| Formula | System | Functional | Remark | Length of the shortest adsorbate-to-surface O-Ti bond [Å] |
|---|---|---|---|---|
| O3 on the TiN(111) surface with a full monolayer of O substituting for the next N layer | molecularly adsorbed at 1.08 per nm² | rev-vdW-DF2 | an idealized termination; at best metastable, as a reacted form is lower in r2SCAN+rVV10; a bond of the surface opens | 1.90 |